Simulation summary

tetragonal NbTi4N4 (100) surface in I4/m, 10.0-Å-thick slab / PBEsol / mean density of states in a window of roughly ±0.2 eV centred on EF 0.584 states/eV per atom
Au5Ag6Ga in Immm, (001) surface, 11.9 Å film / HISS / mean density of states in a window of roughly ±0.2 eV centred on EF 0.260 states/eV per atom
rhombohedral AgAu2PdCa4 in R-3m / r2SCAN / mean density of states in a window of roughly ±0.2 eV centred on EF 0.620 states/eV per atom
monoclinic MoWLa2C3 (010) surface in Cm, 8.5-Å-thick slab / r²SCAN+SOC / mean density of states in a window of roughly ±0.2 eV centred on EF 0.466 states/eV per atom
MnP-type palladium monosilicide (110) surface in Pnma, 4.4-Å-thick slab / r2SCAN (remark: doubtful) / mean density of states in a window of roughly ±0.2 eV centred on EF 0.378 states/eV per atom
orthorhombic MoV11 (001) surface in Immm, 19.0-Å-thick slab / HSE06 / mean density of states in a window of roughly ±0.2 eV centred on EF 1.093 states/eV per atom
tetragonal Cu2CaAs2 (100) surface in P4/nmm, 8.2-Å-thick slab / r²SCAN+SOC / mean density of states in a window of roughly ±0.2 eV centred on EF 0.495 states/eV per atom
orthorhombic Mg5Sb (100) surface in Cmmm, 4.4-Å-thick slab / PBEsol / mean density of states in a window of roughly ±0.2 eV centred on EF 0.534 states/eV per atom
tetragonal Ga4Rh5Fe (110) surface in P4/mmm, 6.3-Å-thick slab / PBEsol / mean density of states in a window of roughly ±0.2 eV centred on EF 0.569 states/eV per atom / spin polarization near the Fermi level -11.25 % / max. atomic spin moment ms 3.253 μ_B
rhombohedral AgAuMgBa (11-20) surface in R3m, 4.7-Å-thick slab / r2SCAN / mean density of states in a window of roughly ±0.2 eV centred on EF 0.352 states/eV per atom
MnNi5, (10-10) film, about 7 Å thick ({11-20} on the underlying hexagonal axes), with Co for the outermost Ni / r2SCAN / mean density of states in a window of roughly ±0.2 eV centred on EF 0.870 states/eV per atom / spin polarization near the Fermi level -54.74 % / max. atomic spin moment ms 3.439 μ_B
Pt5In in C2/m, (100) surface, 9.2 Å film / vdW-DF-cx / mean density of states in a window of roughly ±0.2 eV centred on EF 1.157 states/eV per atom